Simulation summary

Zr4Pt2C3 (P-3m1) / DFT (r2SCAN) / average volume per atom: 15 Å³/atom
V2Mo2C3 (C2/m) / DFT (r2SCAN) / average volume per atom: 11 Å³/atom